DFT results

With r²SCAN, we obtain for MgNi3 (space group P-4m2) a lattice constant a of 4.694 Å and a lattice constant c of 6.658 Å.
With r²SCAN, we obtain for tetragonal In₇P₅As₂ (space group I-4m2) a lattice constant a of 4.220 Å and a lattice constant c of 41.69 Å.
Calculations on hexagonal Gd₅Sb₃ (space group P6₃/mcm) with PBEsol yield a lattice constant a of 8.989 Å and a lattice constant c of 6.263 Å. When Gd5Sb3 (P63/mcm) is measured, a = 8.975, c = 6.343 Å (D8_8).
Calculations on Pd substituting for Au (6-fold site) in Ca2Au9Sn (space group C2/m) (1 in 27) with r²SCAN yield a lattice constant a of 9.700 Å, a lattice constant b of 5.597 Å, a lattice constant c of 9.692 Å, a mean distance from the doped site to its 6 nearest neighbours of 2.716 Å and a change in volume per atom of -0.501 %.